Computed values

According to HSE06, CaSnF6 (Fm-3m) has a calculated band gap of 8.01 eV.